DFT results

r2SCAN+rVV10//rev-vdW-DF2 predicts that C2H5 overlayer on Mo(110) (simulation cell of 1.12 nm² in the surface plane) has an average formation energy per adsorbate at a coverage of 6.2 nm⁻², relative to gas-phase CH4 and H2 of 0.81 eV, an average formation energy per adsorbate at a coverage of 8.0 nm⁻², relative to gas-phase CH4 and H2 of 1.14 eV and an average formation energy per adsorbate at a coverage of 8.9 nm⁻², relative to gas-phase CH4 and H2 of 1.36 eV.